Calculated properties

(10-10) hcp nickel surface, 8.5 Å film; MEAM (force field); surface formation energy 1.67 J/m²; vs experiment: Ni (Fm-3m): mean surface energy 1.86 J/m² (in ultra high vacuum or helium)
(11-20) η-Hf3N2 surface (space group R-3m, rhombohedral), 6.4 Å film; PET-MAD-S 1.6 (machine-learned potential); surface formation energy 2.57 J/m²
(110) WCoCuAl surface (space group P4mm, tetragonal), 5.9 Å film; MACE-MPA-0 (machine-learned potential); surface formation energy 2.15 J/m²
(11-20) InGa2As3 surface (space group P3m1, trigonal), 8.4 Å film; MACE-MPA-0 (machine-learned potential); surface formation energy 0.47 J/m²
(110) B2 HfRu surface (space group Pm-3m, cubic), 11.3 Å film; WC (remark: doubtful: it includes the strain energy of another functional's geometry); surface formation energy 2.53 J/m²
ZrO2 (space group Pca21), (100) surface, 10.6 Å film; DFT (LDA) (remark: doubtful: it includes the strain energy of another functional's geometry); surface formation energy 1.89 J/m²; vs experiment: ZrO2 (amorphous): mean surface energy 0.7 J/m² (surface enthalpy, derived from experimental data)
(11-20) HgCd2S2Se surface (space group P3m1, trigonal), 8.5 Å film; DFT (LDA) (remark: doubtful: it includes the strain energy of another functional's geometry); surface formation energy 0.40 J/m²
In2CO (space group P3m1), (11-20) surface, 3.7 Å film; SevenNet-l3i5 (machine-learned potential); surface formation energy 0.81 J/m²
(0001) Ti3Pb surface (space group P63/mmc, hexagonal), 4.7 Å film; DFT (PBEsol); surface formation energy 1.51 J/m²
(100) B-type yttrium sesquioxide surface, 4.5 Å film; PET-OMAD-S (machine-learned potential); surface formation energy 1.29 J/m²; vs experiment: Y2O3 (monoclinic, C2/m): mean surface energy 2.78 J/m² (surface enthalpy)
(110) MoCoSi surface (space group F-43m, cubic), 3.9 Å film; DFT (PBEsol) (remark: doubtful: it includes the strain energy of another functional's geometry); surface formation energy 2.37 J/m²
TaNb3V2C6 (space group C2/m), (100) surface, 13.8 Å film; DFT (PBEsol); surface formation energy 3.28 J/m²
PdNi (space group Pmmn), (100) surface, 6.7 Å film; PET-OMat-S (machine-learned potential); surface formation energy 1.78 J/m²
(010) TaWMo surface (space group Amm2, orthorhombic), 9.0 Å film; DFT (r2SCAN); surface formation energy 3.10 J/m²
(11-20) TiP-type zirconium monoarsenide surface (space group P63/mmc, hexagonal), 9.5 Å film; DFT (r2SCAN) (remark: doubtful: it includes the strain energy of another functional's geometry); surface formation energy 1.54 J/m²
delta-TiH2 (space group Fm-3m), (111) surface, 15.3 Å film; DFT (LDA) (remark: doubtful: it includes the strain energy of another functional's geometry); surface formation energy 1.85 J/m²
(010) Sc2TiSiO7 surface (space group Cm, monoclinic), 4.3 Å film; DFT (LDA); surface formation energy 1.60 J/m²
(11-20) ScCu2InO4 surface (space group P-3m1, trigonal), 4.8 Å film; MACE-MPA-0 (machine-learned potential); surface formation energy 0.98 J/m²
(10-10) w-indium mononitride surface, 12.3 Å film; vdW-DF-C09 (remark: doubtful: it includes the strain energy of another functional's geometry); surface formation energy 1.54 J/m²
(110) Ta2W2Mo surface (space group I4mm, tetragonal), 6.8 Å film; EAM (force field); surface formation energy 2.22 J/m²
(11-20) MnVN2 surface (space group R-3m, rhombohedral), 4.3 Å film; DFT (PBE); surface formation energy 1.63 J/m²
Sc2O3 (space group C2/m), (100) surface, 5.6 Å film; DFT (PBE) (remark: doubtful: it includes the strain energy of another functional's geometry); surface formation energy 0.92 J/m²
Al (space group Fm-3m), (111) surface, 13.8 Å film; EAM (force field); surface formation energy 0.87 J/m²; vs experiment: Al (Fm-3m): mean surface energy 1.14 J/m² (at 23-32% of melting temperature, possibly oxidized surface, void annealing)
W (space group Im-3m), (110) surface, 11.2 Å film; WC (remark: doubtful: it includes the strain energy of another functional's geometry); surface formation energy 3.54 J/m²; vs experiment: W (bcc, Im-3m): mean surface energy 2.8 J/m²
(010) titanium(IV) oxide surface (space group Pnma, orthorhombic), 5.7 Å film; DFT (PBEsol) (remark: doubtful: it includes the strain energy of another functional's geometry); surface formation energy 0.30 J/m²; vs experiment: TiO2 (rutile, P42/mnm): mean surface energy 2.2 J/m² (calorimetry)
(11-20) InAlPAs surface (space group P3m1, trigonal), 6.2 Å film; rev-vdW-DF2 (remark: doubtful: it includes the strain energy of another functional's geometry); surface formation energy 0.68 J/m²
(001) rock-salt stannous selenide surface, 15.0 Å film; PET-OMat-S (machine-learned potential); surface formation energy 0.14 J/m²
(100) BaAl4 surface (space group I4/mmm, tetragonal), 9.0 Å film; MACE-MPA-0 (machine-learned potential); surface formation energy 0.73 J/m²
(100) HfZr2Ti3N6 surface (space group C2/m, monoclinic), 9.3 Å film; DFT (r2SCAN); surface formation energy 2.62 J/m²
(001) indium monochloride surface (space group Cmcm, orthorhombic), 11.3 Å film; DFT (r2SCAN); surface formation energy 0.15 J/m²
(111) elemental ruthenium surface (space group Fm-3m, cubic), 13.0 Å film; PET-OMAD-S (machine-learned potential); surface formation energy 2.47 J/m²
(11-20) Pb5SSe2Te2 surface (space group R3m, rhombohedral), 8.8 Å film; vdW-DF-C09 (remark: doubtful: it includes the strain energy of another functional's geometry); surface formation energy 0.52 J/m²